At the DFT (r2SCAN) level, Y2MgPdO6 (P21/c) shows a mean Bader atomic volume of yttrium of 12.1 Å3, a mean Bader atomic volume of magnesium of 4.4 Å3, a mean Bader atomic volume of palladium of 10.5 Å3 and a mean Bader atomic volume of oxygen of 12.4 Å3.